Computed values

At the PBE level, tetragonal ordered Ge₀.₅Si₀.₅S₂ (I4̄) (+1.5% uniaxial strain parallel to [001]) shows a ΔE vs. the undeformed cell of 0.360 meV atom⁻¹ and an axial stress under uniaxial loading (tensile positive) of 0.311 GPa. According to rigid-ion Morse (force field), TiSi2O6 (C222) has a mean atomic volume of 15.5 Å3/atom. According to r2SCAN, a nanosheet of Re1 S4 W1 has an electron work function of 4.47 eV. According to MACE-MPA-0 (machine-learned potential), MoCrC2 (P-3m1) (remark: without LO-TO splitting) has a top zone-centre optical mode of 654 cm-1.